Calculations on 2H-AuAlO₂ (space group P6₃/mmc) with MACE-MPA-0 (machine-learned potential) yield a volume of 11.5 Å³/atom.
With HSE12, we obtain for Ca₂HFCl₂ (space group P4̄m2) a volume of 17.1 Å³/atom.